{"compound": "polar Pca2₁ phase of HfO2 with 6.25 cat.% Sc and compensating vacancies on 1.56% of O sites", "system": "(111) film at -1% biaxial strain, one quasi-random Hf30Sc2O63 cell, uniform polarization reversal with the polar and spacer layers swapping roles", "method": "r2SCAN+rVV10", "remark": "this method missed its lab check; real films switch at far lower fields", "forward intrinsic coercive field (maximum-slope estimate from the switching path) [MV/cm]": 15.9, "intrinsic coercive field from the maximum slope of the switching path, backward [MV/cm]": 14.3}
{"compound": "amorphous In-Ga-Zn-O (In:Ga:Zn = 10:1:1)", "system": "O atom (neighbours Ga at 1.82 Å (which has 4 O), In at 2.08 Å (4 O), In at 2.17 Å (5 O); 2.42 Å from the defect) at an O vacancy (charge +2; the missing O was bonded to 3 In and 1 Ga; nearest metals Ga at 2.2 Å, In at 2.3 Å, In at 2.8 Å and Ga at 3.9 Å)", "method": "r2SCAN", "remark": "such values missed their lab check; a learned potential made the glass; includes a lasting rearrangement of the glass", "¹⁷O QCC (C_Q) [MHz]": 6.21, "η (EFG)": 0.07}
{"compound": "cerium-doped o-HfO2 (Pbcn), dopant content 6.25% of cation sites", "system": "clamped to the polar phase's (001) plane at +1% biaxial strain, in its own lowest orientation, one quasi-random Hf30Ce2O64 cell", "method": "PBEsol", "remark": "not checked against measurements", "theoretical E_g (counting any defect levels) [eV]": 2.07}
{"compound": "cubic cobalt monosilicide (CoSi)", "space_group": "No. 198", "system": "freestanding 0.62-nm-thick (110)-oriented thin film, 12 atomic layers, both faces Si-terminated and cut 0.58 Å above the next Co/Si layer, with 3.7 N atoms/nm² adsorbed in an ordered layer on the top face, 300 K, current along [001]", "method": "r2SCAN", "remark": "not checked against measurements; magnetic here, unlike the bulk, perhaps spuriously; functionals differ widely on its moments; the adsorbed layer is unstable against desorbing as molecules", "Sharvin conductance per unit width [G₀/nm]": 1.29, "Sharvin conductance per unit cross section G_Sh/A [×10¹⁵ S/m²]": 0.161, "conductance per unit cross section relative to bulk in the ballistic limit": 2.46, "σ/σ_bulk (same constant τ)": 3.26, "percentage of ballistic conductance carried by majority-spin electrons [%]": 94, "ballistic conductance normalized to the clean-film value in the same crystallographic direction": 0.732}
{"compound": "Ti(NMe2)4 adsorbed on clean Pd(111)", "system": "coverage 0.95 per nm², intact", "method": "r2SCAN+rVV10", "remark": "this method missed its lab check", "binding energy to the surface (negative if bound) [eV]": -3.19}
{"compound": "bare W(100)", "system": "one impact of a neutral 15 eV He atom, incident along the normal, on a line that passes 1.16 Å from W at the top and 1.63 Å from W at the top, slab at 0 K", "method": "r2SCAN", "remark": "not checked against measurements; one trajectory, not a mean; too near zero to tell its sign", "net energy change of the relaxed slab plus any departed species at rest, relative to the pristine slab and the free projectile [eV]": -0.10}
{"compound": "hafnium zirconate (HfZrO4)", "space_group": "No. 7", "system": "Ag_Hf, net spin 1 μB at charge 0 and 0 μB at charge -1", "method": "DD-r2SCAN", "remark": "such values missed their lab check", "Franck–Condon shift d_FC in charge state 0, from the geometry of charge state -1 [eV]": 0.99, "Huang–Rhys factor in charge state 0, starting from the geometry of charge state -1": 23, "effective phonon energy ħΩ in charge state 0, along the 0/-1 configuration coordinate [meV]": 35, "Franck–Condon shift d_FC in charge state -1, from the geometry of charge state 0 [eV]": 1.32, "Huang–Rhys factor in charge state -1, starting from the geometry of charge state 0": 30, "effective phonon energy ħΩ in charge state -1, along the 0/-1 configuration coordinate [meV]": 40}
{"compound": "amorphous Ga-Zn oxide (Ga:Zn = 1:1)", "system": "O atom (bonded to 2 Ga and 2 Zn; 3.88 Å from the defect) at an O vacancy with one H 2.4 Å away (charge -1; as H on metal; the missing O was bonded to 1 Ga and 2 Zn; the metals nearest to the vacant site are Ga at 1.4 Å, Zn at 1.6 Å, Zn at 1.7 Å, Ga at 3.3 Å and Ga at 3.4 Å)", "method": "r2SCAN", "remark": "not checked against measurements; a learned potential made the glass; metals trap two of the electrons; without the cell's charged background, about 0.2 eV higher per unit of positive charge; with the core hole its sign may differ", "initial-state O 1s binding energy relative to the average for oxygen in the defect-free film [eV]": -0.44, "O 1s binding energy shift in the initial-state approximation, relative to the same atom without the defect [eV]": -0.45}
{"compound": "a single Ni adatom on Al(110)", "method": "PBEsol", "remark": "the same calculation in r2SCAN+rVV10 missed its lab check on barriers; the adatom is metastable, as it's lower once it enters or rearranges the surface", "hopping barrier along the easiest diffusion direction [eV]": 0.641, "E_d (hopping, second easiest direction) [eV]": 1.454, "adatom–surface atom exchange barrier, E_ex [eV]": 0.444}
{"compound": "clean NiSi(010) slab (Miller indices referred to the Pnma cell with b shortest)", "system": "Cl atom (bonded to Si of the surface) of reacted WCl5 (split into Cl4W (on Ni and Si) and Cl (on Si)), coverage 0.89 per nm²", "method": "r2SCAN ΔSCF on r2SCAN+rVV10 geometries", "remark": "its lab check passed, but had no case like this; the thin slab distorts; the surface is metastable, as it has a lower form; other products may be lower", "binding energy of the Cl 2p3/2 photoemission line (zero at the Fermi level, calibrated using one measured line) [eV]": 198.53}
{"compound": "amorphous In-Ga-Zn-O (In:Ga:Zn = 1:3:2)", "system": "O atom (of a hydroxyl; neighbours Zn at 2.01 Å (which has 4 O), In at 2.21 Å (5 O), Zn at 2.23 Å (4 O); H at 0.971 Å; 0.97 Å from the defect) at interstitial H (charge +1; as a hydroxyl; nearest metals Zn at 2.4 Å, In at 2.5 Å, Zn at 2.6 Å, Ga at 2.8 Å and Zn at 3.5 Å)", "method": "r2SCAN", "remark": "such values missed their lab check; a learned potential made the glass", "¹⁷O QCC (C_Q) [MHz]": -5.65, "η (EFG)": 0.11}
{"compound": "H/Si(110) with one H atop every surface Si atom", "system": "one impact of a neutral 25 eV Ar atom, incident along the normal, aimed at a point 0.1 Å from the highest Si atom, on a line that passes 0.91 Å from H 1.2 Å above the top and 0.10 Å from Si at the top, slab at 0 K", "method": "r2SCAN molecular dynamics", "remark": "one trajectory, not a mean", "maximum depth d_max of Ar below the topmost host atom (negative above it) [Å]": -0.91, "minimum projectile–H separation during the impact [Å]": 1.93, "minimum projectile–Si separation during the impact [Å]": 1.56, "maximum recoil energy of any Si target atom [eV]": 11.55, "maximum recoil energy of any H target atom [eV]": 1.72}
{"compound": "grain-boundary diffusion of O along the Σ11 (113)[1-10] symmetric tilt boundary of fcc Au", "method": "r2SCAN", "remark": "this method missed its lab check", "segregation energy from the Au lattice interior, most stable bulk site as reference (negative = stable segregation) [eV]": -0.32}
{"compound": "bare, unpassivated (10-10) AlN", "system": "C atom (bonded to O and Mo, and to N of the surface; C-O 1.33 Å, C-Mo 2.22 Å, C-surface N 1.35 Å) of intact adsorbed Mo(CO)6, coverage 1.08 per nm²", "method": "r2SCAN on r2SCAN+rVV10 geometries", "remark": "a bond of the surface opens; less sure, as electrons probably drifted into a level that the hole pulls down", "final-state partial charge on C from Bader analysis, including the charge of the core hole [e]": 0.07, "gain in QTAIM electron population of the adsorbate due to the core hole (exaggerates the charge transfer)": 0.93}
{"compound": "cubic magnesium monoxide (MgO)", "space_group": "No. 225", "system": "Os_Mg, net spin 2 μB at charge +2 and 1 μB at charge +1", "method": "HISS", "remark": "this method missed its lab check", "(2+/+) double donor level above the valence band [eV]": 3.04, "(2+/+) double donor level below the conduction band [eV]": 4.77}
{"compound": "C diffusion along the coincidence interface of Ru(0001) with Ta-terminated WC-type TaN(0001)", "system": "matched at 16:13 surface cells, rotated by 13.9°, TaN strained by 2.2% and 2.2%", "method": "RPBE", "remark": "the same calculation in r2SCAN missed its lab check; an idealized interface; metastable, as the host can rebuild around the defect", "[2-1-10] diffusion activation energy, migration plus any defect formation [eV]": 2.62, "[01-10] diffusion activation energy, migration plus any defect formation [eV]": 2.62, "minimum activation energy over directions, referenced to bulk diffusion [eV]": 1.23, "difference between grain-boundary and bulk activation energies plus segregation energy (lowest-barrier direction) [eV]": -0.88}
{"compound": "bare, unpassivated (110) GaAs", "system": "I atom (bonded to Ga of the surface) of reacted SiH2I2 (split into H2ISi (on As) and I (on Ga)), coverage 0.74 per nm²", "method": "PBEsol ΔSCF on r2SCAN+rVV10 geometries", "remark": "not checked against measurements; other products may be lower", "I 3d5/2 binding energy shift relative to I bonded to Si in gas-phase SiH2I2 [eV]": -2.70}
{"compound": "first transition state in the aqueous cleavage of the Si-O bond of Si(OH)2-O in the ring Si(OH)2O(SiH2O)3 (a cluster model of SiO2) by H2PO4⁻", "system": "3 further explicit waters, etchant at 1 mol/L, associative path; at this point: Si-O forms", "method": "ωB97M-V/SMD//B3LYP-D4", "Wiberg index of the scissile Si–O bond to the leaving group": 0.69, "charge of the central Si in Knizia's intrinsic atomic orbital scheme [e]": 1.90, "IAO partial charge of the leaving oxygen atom [e]": -1.00, "Wiberg bond index of the forming Si–O bond": 0.22}
{"compound": "hexagonal vanadium disilicide (VSi2)", "space_group": "No. 180", "system": "migration of the boron interstitial, in the fastest direction, along [001]", "method": "r2SCAN + harmonic transition-state theory", "remark": "not checked against measurements; most of the impurity would be trapped at vacancies, so a measured diffusivity would be lower; reaching this path from the most stable site may cost more", "log₁₀[D(100 °C)/(m² s⁻¹)]": -38.4, "log₁₀[D(400 °C)/(m² s⁻¹)]": -23.8, "log₁₀[D(800 °C)/(m² s⁻¹)]": -17.1, "effective activation energy of diffusivity, −k_B d(ln D)/d(1/T), at 400 °C [eV]": 2.43, "log₁₀ of the diffusivity prefactor in m²/s at 400 °C": -5.7}
{"compound": "hydroxylated α-cristobalite SiO2(101) (single silanols, 4.9 OH/nm²)", "system": "C atom (in C8H17N2Ni; bonded to H, N and 2 C; C-N 1.46 Å, C-C 1.52 to 1.53 Å) of the adsorbed product of the step O-H* + Ni(iPr-amd)2 → O-Ni(iPr-amd)* + HiPr-amd (iPr-amd = N,N'-diisopropylacetamidinato), coverage 0.61 per nm²", "method": "r2SCAN ΔSCF on r2SCAN+rVV10 geometries", "remark": "not checked against measurements; the product may have lower forms", "E_B(C 1s) − E_B(C 1s of C bonded to 4 H in gas-phase CH4) [eV]": 0.98, "C 1s binding-energy shift excluding final-state relaxation, relative to C coordinated to 4 H in gaseous CH4 [eV]": 2.70, "C 1s core-level shift minus its initial-state part, relative to C bonded to 4 H in gas-phase CH4 [eV]": -1.72}
{"compound": "Ar at the Σ13 (320) symmetric tilt grain boundary about [001] in fcc Cu", "system": "one solute atom per 0.69 nm²", "method": "r2SCAN", "remark": "only its sign was checked against measurements", "effect of solute on work of separation, per solute atom, Rice-Wang (positive = cohesion-enhancing, negative = embrittling), without solute rearrangement to other surface sites [eV]": -4.16, "areal change in separation energy caused by the solute, with no solute rearrangement to other sites on the fracture surface [J m-2]": -0.96}
{"compound": "NbSi2", "space_group": "P6222", "system": "V on Nb's site, rich limits set by the pure elements or spontaneous vacancies, ignoring other compounds", "method": "PBEsol on r2SCAN geometries", "remark": "not checked against measurements", "V impurity formation energy in the Nb-rich limit, referenced to bulk V [eV]": 0.47, "V impurity formation energy in the Si-rich limit, referenced to bulk V [eV]": -1.51}
{"compound": "gallium zinc oxide (amorphous, 1 Ga per 2 Zn)", "system": "O atom (bonded to 1 Ga and 3 Zn; 3.30 Å from the defect) at an O vacancy with one H 2.6 Å away (charge -1; as H on metal; the missing O was bonded to 4 Zn; the metals nearest to the vacant site are Zn at 1.5 Å, Zn at 1.6 Å, Zn at 1.8 Å, Zn at 2.1 Å and Zn at 3.5 Å)", "method": "r2SCAN", "remark": "such values missed their lab check; a learned potential made the glass; metals trap two of the electrons, and in HSE06 such forms are almost never as stable as charge +1", "¹⁷O QCC (C_Q) [MHz]": -2.05, "η (EFG)": 0.88}
{"compound": "hexagonal niobium(III) nitride (NbN)", "space_group": "No. 187", "system": "vacancy-mediated migration of silver, on Nb's site, paired with a vacancy of Nb", "method": "PBEsol on r2SCAN geometries", "remark": "not checked against measurements; activation energies built on it missed their lab check", "barrier to migration parallel to the (001) plane [eV]": 2.55, "upper bound on the migration barrier for three-dimensional diffusion [eV]": 3.73, "maximum saddle-point energy of the dopant-moving jumps, with the lowest dopant–vacancy pair as zero [eV]": 1.49}